Computed values

Calculations on MgSc2SeS2Te [P1] with SOGGA11-X yield a calculated E$_{g}$ of 4.23 eV.